CdMn2GeO6 (R3) / r2SCAN (remark: doubtful) / hole conductivity effective mass (directional harmonic mean) 1.891 m_e
IrO3 (R-3c), -2% biaxial strain in the (11-20) plane / r2SCAN / density of states N(E) averaged over approximately EF ± 0.2 eV 0.423 states/eV per atom / total energy per atom referenced to zero strain 9.235 meV/atom / direction-averaged in-plane stress σip (positive for tension) -6.746 GPa
Pb₆S₅Se (C2/m, monoclinic) / PBEsol (remark: doubtful) / effective mass of electrons 0.14 m_e
ScIn6GaN8 (P3m1) / PBEsol / median ħω of optical transitions 4.415 eV
Ru₃Ir₂NiAl₂ (P4/mmm, tetragonal) / PBEsol / density of states N(E) averaged over approximately EF ± 0.2 eV 0.709 states/eV per atom
FeCo4Cu3 (Pmmm), +3% biaxial strain in the (100) plane / PBEsol / unit-cell parameter a 3.345 angstrom / b-axis length 3.684 angstrom / c 7.154 angstrom / crystal density 9.084 g/cm3 / average nearest-neighbor distance 2.445 angstrom / d_min(Fe–first shell) 2.455 angstrom
LaYMn₂Al₆ (Fm-3m, cubic) / mBEEF / density of states N(E) averaged over approximately EF ± 0.2 eV 0.324 states/eV per atom
Cu2CoAl3 (P4/mmm) / SCAN / density of states N(E) averaged over approximately EF ± 0.2 eV 0.165 states/eV per atom / spin polarisation in the vicinity of the Fermi level 26.81 % / largest local magnetic moment (spin contribution) 0.879 μB